DFT results

GFN1-xTB (tight binding) predicts that Ga$_{6}$NP$_{5}$ (Pmm2) has a lowest optical phonon frequency at Γ (imaginary shown as negative) of 64.48 cm^-1.

SevenNet-l3i5 (machine-learned potential) predicts that Ti3Fe2Zn (P4/mmm) (at 5 GPa) (remark: without LO-TO splitting) has a maximum zone-center phonon frequency (no LO-TO splitting) of 304 cm^-1.

DFT (PBEsol) predicts that Pb4Cd2Se5S (C2/m) (remark: doubtful: it relaxed to a cell whose proportions differ from the given one's by over 8%) has a v$_{t}$ (polycrystal) of 1.809 km/s and a Debye temperature from elastic constants of 203.3 K.

hybrid DFT (HSE06) gives NiAs-type ScTe (P63/mmc) (+2% uniaxial strain along [1-100]) a lowest optical phonon frequency at Γ (imaginary shown as negative) of 120.2 cm^-1.